Compound	Space group	Case	Method	Remark	Electronic density of states near the Fermi level (within about 0.4 eV) [states/eV per atom]
Fe1 Ir1 La2 Pd2 Sb4	P2_1/m	2 + 2 superlattice	DFT-PBEsol	doubtful: the k-mesh, or the interpolation on it, may be too coarse	0.591